DFT results

- BaCa8AsP5 (space group P1): DFT-PBEsol average distance from P to its 7 nearest neighbors 3.002 Å